Calculated properties

Al4RuCo2 (R3m)
functional: MACE-MPA-0 (machine-learned potential)
E_f: -0.15 eV/atom